Calculated properties

According to r2SCAN, from the optical spectrum, KPt2 [Fd-3m] has a free-carrier plasma energy of 5.10 eV.

At the r²SCAN level, MgCrHf2N4 [I-4m2] shows a mass density of 9.42 g/cc, a formation energy with respect to competing phases of 33 meV/atom, a cohesive energy of the solid of 6.15 eV per atom and a density of states at the Fermi level of 0.15 per eV per atom.

At the r²SCAN level, potassium trichloride [Pa-3] shows a r2SCAN-calculated ε_inf of 2.96.

According to r²SCAN, platinum monoboride [P63/mmc] has a formation energy from the elements of 0.03 eV per atom.

At the r²SCAN level, Ga7Zr3N10 [R3m] shows a formation energy from the elements of -0.95 eV per atom.

At the PBEsol, at 300 K with vibrations level, TaSb2 [C2/m] shows a V(300 K) from PBEsol including phonons of 22.28 Å³ per atom.

According to HSE06 with spin-orbit coupling, alpha-ZrNCl [Pmmn] has a ΔE_g (smallest vertical gap minus band gap, HSE06 with SOC) of 0.00 eV and a decrease in the HSE06 bandgap on including SOC of 0.00 eV.

At the r²SCAN level, TiAu2Zn [P4/mmm] (no spin) shows a mass density of 12.78 g/cc, a cohesive energy of the solid of 3.50 eV per atom and a density of states at the Fermi level of 0.694 per eV per atom.

At the r2SCAN+rVV10, averaged at 300 K level, lithium hafnate [C2/m] shows a direction-averaged hole mass of 2.08 m0.

According to r²SCAN, Li2GeF6 [P321] has a mass density of 3.60 g/cc, a formation energy with respect to competing phases of -68 meV/atom and a cohesive energy of the solid of 4.33 eV per atom.

According to r2SCAN+rVV10, K3SbSe3S [Cmc21] has a magnetic moment of 0.00 μB/atom.

According to phonons alone in r2SCAN, at 300 K, Na3Ir4As4 [I-43m] has an electron λ_mfp (300 K, r2SCAN) of 5.1 nm.